DFT results

At the r2SCAN level, GaCo<sub>14</sub>Fe in No. 65 shows an E<sub>form</sub> of -0.05 eV/atom.
According to r2SCAN, Sr<sub>4</sub>NaB<sub>3</sub>N<sub>6</sub> in No. 229 has an E<sub>form</sub> of -1.26 eV/atom.
According to r2SCAN, Cr<sub>3</sub>Se<sub>8</sub> in No. 148 has an E<sub>form</sub> of -0.54 eV/atom.
At the r2SCAN level, InLi<sub>4</sub>F<sub>7</sub> in No. 216 shows an E<sub>form</sub> of -3.04 eV/atom.
At the PBEsol level, Al<sub>8</sub>Cr<sub>4</sub>Er in No. 139 shows an E<sub>form</sub> of -0.20 eV/atom.
According to r2SCAN, HgBa<sub>2</sub>TeO<sub>6</sub> in No. 148 has an E<sub>form</sub> of -1.93 eV/atom.
According to r2SCAN, double perovskite OsLa<sub>2</sub>LiO<sub>6</sub> has an E<sub>form</sub> of -2.72 eV/atom.
At the r2SCAN level, rock-salt KCl in Fm-3m shows an E<sub>form</sub> of -2.24 eV/atom. Experiment gives KCl (Fm-3m) a formation enthalpy of -104.4 kcal/mol (from solid metal and gaseous halogen).
According to r2SCAN, Pd<sub>3</sub>Co<sub>2</sub> in No. 166 has an E<sub>form</sub> of 0.05 eV/atom.
At the r²SCANh level, Li2MnH4 in Cmmm shows an E<sub>form</sub> of -0.27 eV/atom.
At the r2SCAN level, Ga<sub>7</sub>Ni<sub>5</sub>Y in No. 44 shows an E<sub>form</sub> of -0.46 eV/atom.
According to r2SCAN, Fe3IrSi4 in R3 has an E<sub>form</sub> of -0.36 eV/atom.